DFT (LDA) gives 1T-TiSe2 a density of states within about 0.2 eV of the Fermi level of 0.339 states/eV per atom and a mean Fermi velocity of 4.475 10⁵ m/s.
DFT-PBEsol predicts that the (10-10) surface of hexagonal FeGe (P6/mmm) (11.3 Å film) has a density of states within about 0.2 eV of the Fermi level of 0.896 states/eV per atom, a spin polarisation near the Fermi level of -31.18 % and a largest spin moment on one atom of 1.676 μB.
DFT-PBEsol gives a two-dimensional structure of HfZrSe3Te (#6) (1 layer) (remark: doubtful) a density of states within about 0.2 eV of the Fermi level of 0.131 states/eV per atom.
PW91 gives the InTe (001) surface (#225) (12.6 Å film) a density of states within about 0.2 eV of the Fermi level of 0.435 states/eV per atom.
WC gives the (001) surface of rock-salt TaC (Fm-3m) (4.4 Å film) a density of states within about 0.2 eV of the Fermi level of 0.362 states/eV per atom.
RPBE predicts that the Cu2ZrP2 (0001) surface (#164) (12.2 Å film) has a density of states within about 0.2 eV of the Fermi level of 0.179 states/eV per atom.
DFT-PBEsol predicts that the VTaC2 (110) surface (#123) (8.6 Å film) has a density of states within about 0.2 eV of the Fermi level of 0.546 states/eV per atom.
DFT (LDA) predicts that the TiTaNbC3 (110) surface (#107) (6.7 Å film) has a density of states within about 0.2 eV of the Fermi level of 0.241 states/eV per atom.
DFT-PBE gives a sheet of TaWSe4 (Cm) (1 layer) a density of states within about 0.2 eV of the Fermi level of 0.561 states/eV per atom.
DFT-PBEsol predicts that the (110) surface of Nb2CrFe (P4/mmm) (8.6 Å film) has a density of states within about 0.2 eV of the Fermi level of 0.912 states/eV per atom, a spin polarisation near the Fermi level of -20.16 % and a largest spin moment on one atom of 1.227 μB.
DFT-PBEsol predicts that the Al3In (100) surface (#139) (8.4 Å film) has a density of states within about 0.2 eV of the Fermi level of 0.451 states/eV per atom.
DFT (r2SCAN) predicts that the ZrTiNbN3 (010) surface (#44) (4.4 Å film) has a density of states within about 0.2 eV of the Fermi level of 0.453 states/eV per atom.
DFT-PBEsol gives the ZrTi2N3 (010) surface (#71) (8.8 Å film) a density of states within about 0.2 eV of the Fermi level of 0.493 states/eV per atom.
DFT-PBE gives the TiNbN2 (11-20) surface (#187) (4.4 Å film) a density of states within about 0.2 eV of the Fermi level of 0.774 states/eV per atom.
DFT (LDA) gives the ZrGa3 (100) surface (#139) (5.9 Å film) a density of states within about 0.2 eV of the Fermi level of 0.550 states/eV per atom.
DFT-PBEsol gives MgLu (#187) (remark: doubtful) a density of states within about 0.2 eV of the Fermi level of 1.230 states/eV per atom.
DFT (LDA) predicts that the FePdNi (010) surface (#44) (3.5 Å film) has a density of states within about 0.2 eV of the Fermi level of 1.421 states/eV per atom, a spin polarisation near the Fermi level of -77.70 % and a largest spin moment on one atom of 2.950 μB.
DFT (LDA) predicts that the AlB2-type TiB2 (11-20) surface (#191) (10.6 Å film) has a density of states within about 0.2 eV of the Fermi level of 0.456 states/eV per atom.
DFT-PBEsol gives the TaNbC2 (11-20) surface (#187) (4.6 Å film) a density of states within about 0.2 eV of the Fermi level of 0.596 states/eV per atom.
DFT (r2SCAN) gives the V2AlC MAX phase (10-10) surface (12.6 Å film) a density of states within about 0.2 eV of the Fermi level of 0.695 states/eV per atom.
DFT-PBEsol gives IrCoNiSi6 (#44) a density of states within about 0.2 eV of the Fermi level of 0.262 states/eV per atom.
rSCAN predicts that 4H-Au (P63/mmc) has a density of states within about 0.2 eV of the Fermi level of 0.270 states/eV per atom and a mean Fermi velocity of 14.12 10⁵ m/s.
DFT-PBEsol predicts that the BeFeNi2 (110) surface (#123) (7.2 Å film) has a density of states within about 0.2 eV of the Fermi level of 0.777 states/eV per atom, a spin polarisation near the Fermi level of -44.96 % and a largest spin moment on one atom of 2.932 μB.
DFT (LDA) predicts that a (001)-oriented film of Si (about 10 Å thick, with Ge for the outermost Si) (remark: doubtful) has a density of states within about 0.2 eV of the Fermi level of 0.388 states/eV per atom.